We ran r2SCAN meta-GGA on Mg4Sc3Si8O24 (P2) and found that its mean Bader charge (Mg) is 1.77 e, its mean Bader charge (Sc) is 2.01 e, its mean Bader charge (Si) is 3.33 e and its mean Bader charge (O) is -1.66 e. We ran r2SCAN+rVV10 on Na6AgBr8 (Fm-3m) and found that its mean Bader charge (Na) is 0.87 e, its mean Bader charge (Ag) is 0.66 e and its mean Bader charge (Br) is -0.74 e. We ran r2SCAN meta-GGA on AuTi4S8 (F-43m) and found that its mean Bader charge (Au) is 0.30 e, its mean Bader charge (Ti) is 1.84 e and its mean Bader charge (S) is -0.96 e. We ran r2SCAN meta-GGA on Ag2Zn9Al (P4/mmm) and found that its mean Bader charge (Ag) is -0.34 e, its mean Bader charge (Zn) is -0.02 e and its mean Bader charge (Al) is 0.82 e.